We ran DD-RSH-CAM on a Se substitutional on F in tetragonal MgF2 and found that its closest selenium–fluorine distance, charge state +2 is 1.92 Å, its displacement of Se from the lattice site in charge state +2 is 1.54 Å, its closest selenium–fluorine distance, charge state +1 is 2.49 Å, its displacement of Se from the lattice site in charge state +1 is 0.68 Å, its closest selenium–magnesium distance, charge state 0 is 2.36 Å and its displacement of Se from the lattice site in charge state 0 is 0.13 Å.